First-principles data

r2SCAN+rVV10 run on pyrochlore La2Ti2O7 finished: calculated band gap = 3.29 eV; vs observed: La2Ti2O7 (P21): optical gap = 4.0 eV
DFT-HSE06 run on BaSnP (P4/nmm) finished: calculated band gap = 0.00 eV